Simulation summary

Formula & Case & Theory & Remark & Initial-state O 1s binding-energy shift (relative to its element's mean in the defect-free film) [eV] & Initial-state O 1s binding-energy shift (relative to the same atom without the defect) [eV] \\
\hline
amorphous InGaZnO4 of low density (5.24 g/cm³) & O atom (bonded to 3 In and 1 Ga; 3.83 Å from the defect) at an O vacancy (charge 0; the missing O was bonded to 2 Ga and 1 Zn; nearest metals Ga at 1.4 Å, Ga at 1.6 Å, Zn at 2.2 Å, Ga at 3.3 Å and In at 3.3 Å) & r²SCAN & not checked against measurements; a learned potential made the glass; with the core hole its sign may differ & 0.48 & 0.05 \\
amorphous In-Ga-Zn oxide (In:Ga:Zn = 4:2:3) & O atom (bonded to 2 In and 2 Zn; 3.04 Å from the defect) at an O vacancy holding two H (charge 0; as two H on metals; the missing O was bonded to 2 In and 2 Ga; nearest metals Ga at 1.7 Å, Ga at 2.2 Å, In at 2.4 Å, In at 2.4 Å and Zn at 3.6 Å) & r²SCAN & not checked against measurements; a learned potential made the glass; with the core hole its sign may differ & 0.13 & 0.09 \\
non-crystalline In–Ga–Zn oxide with [In]:[Ga]:[Zn] = 3:1:1 & O atom (neighbours Ga at 1.88 Å (which has 4 O), In at 2.10 Å (4 O), In at 2.12 Å (5 O); 2.56 Å from the defect) at an O vacancy (charge +2; the missing O was bonded to 3 In; nearest metals In at 2.6 Å, In at 2.6 Å, In at 2.7 Å, In at 3.1 Å and In at 3.5 Å) & r²SCAN & not checked against measurements; a learned potential made the glass; without the cell's charged background, about 0.2 eV higher per unit of positive charge; with the core hole its sign may differ & 0.76 & 0.70 \\
non-crystalline In–Ga–Zn oxide with [In]:[Ga]:[Zn] = 1:3:6 & O atom (bonded to 2 Ga and 2 Zn; 2.96 Å from the defect) at interstitial H (charge -1; as H on metal; nearest metals Zn at 1.7 Å, In at 1.9 Å, Zn at 2.8 Å, Zn at 2.9 Å and Zn at 3.2 Å) & r²SCAN & not checked against measurements; a learned potential made the glass; usually not the lowest form at this charge; without the cell's charged background, about 0.2 eV higher per unit of positive charge; with the core hole its sign may differ & -0.04 & -0.22 \\